First-principles data

alpha-lithium zinc orthophosphate by r2SCAN+rVV10 => theoretical smallest direct gap 4.99 eV
SrCu2O2 (space group I41/amd) by optB86b-vdW => V/N 14.6 Å3/atom